First-principles data

- Co₂TmGe₂ in I4/mmm: SOGGA volume 15.0 Å³/atom
- Au₂PdMg₈ in Immm, (001) surface plane, 18.7 Å thick film: r2SCAN+SOC (remark: doubtful: it includes the strain energy of another functional's geometry) surface energy 0.99 J/m2
- Hg2Zn6Se5STe2 in P1, close pair: HSE06 hybrid DFT (remark: doubtful: the reference from which the result counts may be unsound) interaction energy of the pair (negative for attraction) -0.079 eV
- AgBaSb in P6₃/mmc, Cd on the Ag site, 1/8 substitution: DFT (PBEsol) substitution energy 0.48 eV
- Y2IrNi in Fm-3m, Hf substituting for Y, 1 in 16: BEEF-vdW density of states within about 0.4 eV of the Fermi level 0.574 states/eV per atom
- åkermanite-type CuSr₂Si₂O₇, Li on the Cu site, 1/4 substitution: r2SCAN meta-GGA substitution energy -1.84 eV
- Au₁₄MnMg in P4/mmm, neutral O at an interstitial site, cell size N_atoms = 32: DFT (PBEsol) (remark: doubtful) net spin moment of the cell 8.782 μB
- Hf₄S₃Se₄Te in Pm, neutral Se on the S site (site 3 of 3), cell size N_atoms = 24: r2SCAN+D3(BJ) calculated gap between filled and empty levels 0.130 eV
- MgScZr2 in P4mm, (110) surface, 11.1 Å film: r2SCAN+SOC density of states within about 0.2 eV of the Fermi level 1.460 states/eV per atom
- ordered In₀.₇₅Al₀.₂₅Sb in P3m1, neutral In on the Al site, 32-atom supercell, elemental reference states: r2SCAN meta-GGA formation energy -0.06 eV
- InPd₂Th₂ in P4/mbm: BEEF-vdW (remark: doubtful: it includes the strain energy of another functional's geometry) formation energy -0.77 eV/atom
- NiKCs₂F₆ in Fm3̄m: r2SCAN meta-GGA (remark: doubtful) density of states within about 0.4 eV of the Fermi level 0.626 states/eV per atom, spin polarisation near the Fermi level -33.79 %
- Pt8Cu in I4/mmm, neutral Cu-on-Pt antisite (next to 2 Cu and 10 Pt), 27-atom cell: DFT (PBEsol) density of states within about 0.4 eV of the Fermi level 1.255 states/eV per atom
- In₃ZrHf₃ in P6₃/m: DFT (PBEsol) formation energy -0.19 eV/atom
- Pt₃SnZrSe₁₀ in P3m1, neutral Se monovacancy (site 5 of 10), 45-atom supercell, elemental reference states: SevenNet-l3i5 (machine-learned potential) (remark: doubtful: it includes the strain energy of another functional's geometry) formation energy 0.82 eV
- ordered Ta₀.₅Nb₀.₅C in I4₁/amd, (001) surface plane, 4.4 Å thick film: vdW-DF (remark: doubtful) work function 3.14 eV
- nine-layer rhombohedral RuBaO₃, La on the Ba site (site 2 of 2), 1/6 substitution: HISS (remark: doubtful: the run may have ended in a false, metastable or unconverged electronic or spin state) density of states within about 0.4 eV of the Fermi level 0.117 states/eV per atom
- Ru₃NbGe₂ in P4/mmm: r2SCAN meta-GGA volume 14.3 Å³/atom
- CsAlTe2 in I4/mcm, (101) surface, 13.9 Å film: HSE06 hybrid DFT ionization potential 5.02 eV
- WHf₅ in Cmmm: PET-MAD-S 1.6 (machine-learned potential) bulk modulus 100 GPa
- CuSr₂LiO₄ in P4/mmm, Na on the Li site, 1/4 substitution: r2SCAN meta-GGA calculated widest gap near the Fermi level 0.578 eV, calculated gap between filled and empty levels 0.578 eV
- Nb₃TiCN₃ in R3m, (112̄0) surface plane, 4.6 Å thick film: HSE03 calculated band gap 0.00 eV
- Ni₂PtFe₃ in Pmma, (100) surface plane, 7.3 Å thick film: MACE-MPA-0 (machine-learned potential) surface energy 2.25 J/m2
- Bi₂Zn₂Ca in P3̄m1, (112̄0) surface plane, 9.1 Å thick film: PBEsol+D3(BJ) ionization potential 3.81 eV
- beta-TiAl₂O₅, Ru on the Ti site, dopant: Ru, 25%: AK13 net spin moment of the cell 2 μB, largest spin moment on one atom 1.552 μB
- V₃Ti₃C₅N in P4/mmm, neutral vanadium monovacancy (next to 6 C), cell size N_atoms = 48: PBEsol+DMFT largest lasting moment of a d shell in the paramagnet 0.441 μB, largest instantaneous moment of a d shell 1.780 μB
- Al₃Cr in P6₃/mmc, (0001) surface plane, 9.1 Å thick film: WC (remark: doubtful: it includes the strain energy of another functional's geometry) surface energy 1.24 J/m2
- Pd₅CoFe₄Mn₂ in Pmm2: DFT (PBEsol) (remark: not the ground state) density of states within about 0.4 eV of the Fermi level 0.952 states/eV per atom, spin polarisation near the Fermi level -45.11 %, largest spin moment on one atom 3.761 μB
- CsCl-type TlLa in Pm3̄m, (110) surface plane, 5.5 Å thick film: r2SCAN meta-GGA density of states within about 0.2 eV of the Fermi level 0.969 states/eV per atom
- WTa₁₁ in Cmmm: r2SCAN+SOC density of states within about 0.4 eV of the Fermi level 1.198 states/eV per atom
- Bi₃SnIn₄Au₄ in Pm: r2SCAN meta-GGA density of states within about 0.4 eV of the Fermi level 0.379 states/eV per atom, shear modulus (Hill average) 10.85 GPa, Young's modulus (Hill average) 30.30 GPa, energy of mixing from AuInBi and AuInSn in the R-3m structure 3.679 meV/atom, Poisson's ratio (Hill average) 0.396, longitudinal speed of sound in a polycrystal 2.445 km/s
- Zn₂Pd₃Nb in P4/mmm, (110) surface plane, 8.0 Å thick film: HSEsol calculated band gap 0.00 eV